## a Si dangling bond (backed by two Si and one O) near the interface of SiO2 on Si(001) under 1.5% biaxial compression, 0.8 Å into the Si from interface 2, Fermi level at the VBM of Si, against H2 molecules
r2SCAN results
remark: one site in one model; not checked against measurements
defect formation energy from the H-passivated site, charge state +1: 0.80 eV
defect formation energy from the H-passivated site, charge state 0: 1.00 eV
defect formation energy from the H-passivated site, charge state -1: 1.96 eV